Computed values

* TaVS2Se2 in P3m1: vdW-DF2 DOS near E_F (about ±0.2 eV) 0.572 states/eV per atom, spin polarization around the Fermi energy -13.75 %, max. atomic spin moment m_s 0.951 μB
* calcium hexaboride in Pm3̄m, No. 221, using the BaB₆ cell parameters: PBEsol lowest Γ-point phonon frequency excluding acoustic modes (imaginary reported as negative) 65.84 cm^-1